Crystal	Symmetry	measured	Method	Result
AlSbTe3	R3m	-	r2SCAN+rVV10	density 5.31 g/cm³; energy above competing phases 55 meV/atom; cohesive energy 3.06 eV/atom
KLuTe₂	R3̄m, rhombohedral	-	HSE06	energy of formation -1.54 eV/atom
Ti₂ReBe	Pmma, orthorhombic	-	PBEsol	bulk modulus 170 GPa
CaB₂O₄-I	-	-	PBEsol	mean surface energy of the equilibrium shape 0.57 J/m²; share of the equilibrium shape on its main form of face 39 %; flatness of the equilibrium shape 1.81; elongation of the equilibrium shape 1.13; sphericity of the equilibrium shape 0.82; formation energy of a 5 nm particle -2.704 eV per atom
C14 Laves phase ZrRu₂	-	-	r2SCAN	density 9.93 g/cm³; energy above competing phases 79 meV/atom; cohesive energy 6.48 eV/atom; states at Fermi level 0.95 per eV per atom
NaFeTiO4	Pmc21	-	r2SCAN+U	energy of formation -2.47 eV/atom
cubic CaF₂	-	formation enthalpy = -1226 kJ/mol, or -4.236 eV/atom (298.15 K)	r2SCAN	energy of formation -4.26 eV/atom
TaWTe₂S₂	R3̄m, rhombohedral	-	optB86b-vdW	density 8.59 g/cm³; energy above competing phases 63 meV/atom; states at Fermi level 0.57 per eV per atom